Computed values

According to r²SCAN with HSE06 band edges, a vanadium-on-zinc substitution in Zn$_{2}$HgS$_{3}$ in Fdd2, no. 43 (Wyckoff position 8a at (0, 0, 1.0), chemical potentials most favourable to the defect) has a formation energy for E$_{F}$ in the middle of the band gap of 0.56 eV.

According to r²SCAN+rVV10, the (01$\bar{1}$) BiTe$_{2}$Br$_{4}$ surface in P$\bar{1}$, no. 2 (outermost layer 2 Br, subsurface TeBr$_{2}$, from the bulk band edges) has a conduction band minimum below the vacuum level of 5.72 eV.

According to r2SCAN meta-GGA, the point defect $\mathrm{V_{In}}$ (q = 0) in chalcopyrite silver indium sulfide (In-rich) has a formation energy before geometry optimization of 5.37 eV and a variation of the total magnetic moment of 1 μB.

At the r²SCAN+rVV10 with HSE06 band edges level, the point defect $\mathrm{C_{O}}$ in Te$_{2}$SO$_{7}$ in Pmn2$_{1}$, no. 31 (site at 0 0.36 0.78, multiplicity 2, Wyckoff letter a) (remark: The perfect crystal gains by a distortion that a defect or a carrier set off in another calculation, so it is probably unstable at 0 K, and these numbers are for the undistorted form) shows a transition level ε(2+/+) measured from the VBM of 2.04 eV, a transition level ε(2+/+) measured down from the CBM of 2.41 eV, a transition level ε(+/0) measured from the VBM of 2.11 eV, a transition level ε(+/0) measured down from the CBM of 2.34 eV, a transition level ε(0/−) measured from the VBM of 2.18 eV and a transition level ε(0/−) measured down from the CBM of 2.27 eV.